Simulation summary

* Nb2S (P4/nmm): GFN1-xTB (tight binding) (remark: doubtful: it relaxed to a cell whose proportions differ from the given one's by over 8%) DOS near EF (about ±0.2 eV) 1.344 states/eV per atom
* LaCuO2 (P6_3/mmc, hexagonal): r2SCAN computed energy band gap 2.75 eV
* BaSrAuSb (F-43m, cubic): PET-MAD-S 1.6 (machine-learned potential) V/N 32.8 Å³/atom
* SrLa2YRu (P4/mmm): r2SCAN formation energy per atom -0.16 eV/atom
* Zn3GaAlS6 (R3m, rhombohedral): HSE06 formation energy per atom -0.89 eV/atom
* Al5P2As2Sb (Imm2), at 4 GPa: GFN1-xTB (tight binding) V/N 21.1 Å³/atom
* Ca2SiSe2S2 (Cc, monoclinic): r2SCAN+D3(BJ) electron band mass 0.64 m0
* WIr2Si2 (P-3m1, trigonal): r2SCAN DOS near EF (about ±0.2 eV) 0.618 states/eV per atom, Drude plasma energy ħω_p averaged over directions 5.705 eV, ħω_p,ab 5.639 eV, ħω_p,c 5.834 eV, directionally averaged resistivity–mean free path product 9.543 10⁻¹⁶ Ω m², resistivity–mean free path product in the basal plane 9.817 10⁻¹⁶ Ω m²